DFT results

crystal  symmetry  system  functional  mean nearest-neighbour (NN) spacing [Å]  vertical distance between the film's topmost and bottommost nuclei [Å]  minimum interatomic distance [Å]
La3RhNi2Sn3  P-62m, no. 189  (10-10) surface plane, slab thickness = 6.4 Å  r²SCAN  2.746  5.086  2.597
CdZn3Se3Te  P3m1, no. 156  (11-20) surface plane, slab thickness = 10.3 Å  HSE06  2.488  9.645  2.376